Calculated properties

MoO2I2* dissociation to MoO2I* + I* on CO/Mo(321) with 7.2 CO species/nm², lateral cell area: 1.11 nm² | harmonic transition-state theory on r2SCAN+rVV10//rev-vdW-DF2 (remark: the same calculation in rev-vdW-DF2 missed its lab check on clean surfaces' barriers; the saddle has no imaginary mode on a rigid slab; the surface itself rearranges; the layer rearranges into a higher form than its reference, and a lower one may exist; may be too fast, as any rise to the separated fragments isn't counted) | log10 of the unblocked reaction probability per gas-surface encounter at 300 °C (no blocking by the layer) 0.0
HCOOH* → CHOH* + O* on Ru(0001) precovered with 1.3 dmpd nm⁻², 1.59 nm² cell, dmpd: 2,4-dimethylpentadienyl | harmonic transition-state theory on RPBE//rev-vdW-DF2 (remark: any barrier to entering the layer is left out) | log10 of the unblocked reaction probability per gas-surface encounter at 300 °C (no blocking by the layer) -11.4